First-principles data

DFT (r2SCAN) gives a (100) slab of Zn8Se7S (space group F-43m) (terminated by half a layer of Zn over Se3S, from the bulk band edges) an E_vac − E_VBM of 5.6 eV. DFT (r2SCAN) gives a (10-10) slab of YF3 (space group P-3c1) (terminated by F over YF, F and F, from the bulk band edges) an E_vac − E_VBM of 8.4 eV. DFT (r2SCAN) gives a (110) slab of Pr2TiO5 (space group Pnma) (terminated by 2 O (out of 3 O) over O (out of 3 O) and Ti, from the bulk band edges) (remark: 4f levels left out) an E_vac − E_VBM of 5.8 eV. hybrid DFT (HSE06) predicts that a (012) slab of CsAuTe (space group Pmma) (terminated by Te over Cs, from the bulk band edges) has an E_vac − E_VBM of 4.7 eV. DFT (r2SCAN) gives the (110) surface of MgZn3S4 (space group P-43m) (ending in Zn2S2 over MgZnS2, from the bulk band edges) an E_vac − E_VBM of 6.6 eV. DFT (r2SCAN) predicts that the (101) surface of AgPtGaO4 (space group Imma) (ending in Ag over 3 O, from the bulk band edges) has an E_vac − E_VBM of 6.2 eV. DFT (r2SCAN) predicts that a (10-1) slab of Cs2NaCo(CN)6 (space group P21/c) (terminated by N over N, C and C, from the bulk band edges) has an E_vac − E_VBM of 7.5 eV. hybrid DFT (HSE06) predicts that a (012) slab of CuBSeS (space group I212121) (terminated by S over Cu2B2Se2, from the bulk band edges) has an E_vac − E_VBM of 5.8 eV. hybrid DFT (HSE06) gives a (110) slab of RbAuO (space group I4/mmm) (terminated by Rb2AuO2 over 2 Au, from the bulk band edges) an E_vac − E_VBM of 4.1 eV. r2SCAN+rVV10 predicts that the (30-1) surface of CdZnTe2 (space group Cm) (ending in CdZnTe2 over CdZnTe2, from the bulk band edges) has an E_vac − E_VBM of 5.4 eV. DFT (r2SCAN) predicts that the (01-15) surface of Hf2Ru3Sb2 (space group R3m) (ending in Sb over Ru and Hf, from the bulk band edges) has an E_vac − E_VBM of 4.1 eV. hybrid DFT (HSE06) gives the (20-1) surface of Cu2Al2Te3Se (space group C2) (ending in Cu over Se, from the bulk band edges) an E_vac − E_VBM of 5.5 eV. DFT (r2SCAN) predicts that a (010) slab of Cs3AlO3 (space group P21/c) (terminated by Cs over Cs and O, from the bulk band edges) has an E_vac − E_VBM of 2.4 eV. hybrid DFT (HSE06) gives the (11-20) surface of AgCuGa2O4 (space group P-6m2) (ending in AgCuGa2O4 over AgCuGa2O4, from the bulk band edges) an E_vac − E_VBM of 5.3 eV. hybrid DFT (HSE06) predicts that the (010) surface of Ba3SiI2 (space group Fddd) (ending in Ba over BaSiI2, from the bulk band edges) has an E_vac − E_VBM of 2.7 eV. hybrid DFT (HSE06) gives the (10-1) surface of SrNb2O6 (space group P21/c) (ending in O (out of Nb2O) over O, O, O, 2 Nb (out of Nb2O) and O, from the bulk band edges) an E_vac − E_VBM of 8.8 eV.